Computed values

Calculations on MnCo<sub>4</sub>Pd (space group #10) with PBEsol+SOC yield a magnetic moment per atom of 1.76 μB per atom.
With MACE-MPA-0 (machine-learned potential), we obtain for CaBi<sub>2</sub>TiO<sub>6</sub> (space group #146) a Voigt–Reuss–Hill shear modulus of 32.10 GPa, a modulus of elasticity (Hill average) of 84.68 GPa, a stiffness matrix element C11 of 165.1 GPa, a stiffness matrix element C12 of 106.0 GPa, a stiffness matrix element C13 of 31.04 GPa and a stiffness matrix element C33 of 96.23 GPa.
With DFT-PBEsol, we obtain for Cr4IrRh3 (space group I4/mmm) an incompressibility of 303 GPa.
Calculations on GaAl<sub>3</sub>As<sub>2</sub>BiSb (space group #8) with DFT-r2SCAN yield a wavenumber of the lowest-lying optical phonon at the Brillouin zone centre (negative if imaginary) of 45.83 1/cm.
With HSE06+BSE, we obtain for beryllium monosulfide (BeS) (space group #136) a BSE refractive index at 589 nm of 2.365.
Calculations on RbSnInBr<sub>4</sub>Cl<sub>2</sub> (space group #5) with DFT-PBEsol yield a mean electronic dielectric constant ε<sub>∞</sub> of 3.419 and a directionally averaged long-wavelength refractive index of 1.849.
With rVV10, we obtain for Sb2SSeTe (space group P21/m) (under biaxial strain of +1% in the (010) plane) (remark: without LO-TO splitting) a highest phonon wavenumber at q = 0 (without LO–TO splitting) of 241 1/cm.
With MS2, we obtain for W<sub>2</sub>Mo (space group #65) a density of states within about 0.2 eV of the Fermi energy of 0.480 states/eV per atom.